DFT results

At the r²SCAN level, an In atom (neighbours O at 2.05, 2.13, 2.15, 2.17, 2.23 and 2.63 Å; nearest metal Ga at 3.12 Å; 3.2 Å from the defect) at interstitial H (charge 0; as H on metal; nearest metals Zn at 1.8 Å, Ga at 2.2 Å, In at 3.2 Å, In at 3.3 Å and Ga at 3.3 Å) in a-InGaZnO (In:Ga:Zn = 1:2:1) (remark: a learned potential made the glass; the structure isn't a minimum in HSE06; this form is never the stable one in HSE06) shows a net s spin on the atom (in its PAW sphere) of -0.001 electrons, a net p spin on the atom (in its PAW sphere) of -0.001 electrons and a net d spin on the atom (in its PAW sphere) of 0.000 electrons.
At the r²SCAN level, an H atom (neighbours Zn at 1.75 Å (which has 4 O), Ga at 2.19 Å (4 O); nearest O at 2.02 and 2.40 Å) at interstitial H (charge 0; as H on metal; nearest metals Zn at 1.8 Å, Ga at 2.2 Å, In at 2.5 Å, Ga at 3.2 Å and Ga at 3.4 Å) in a-InGaZnO (In:Ga:Zn = 2:3:1) (remark: a learned potential made the glass; the structure isn't a minimum in HSE06; this form is never the stable one in HSE06) shows a net s spin on the atom (in its PAW sphere) of 0.197 electrons.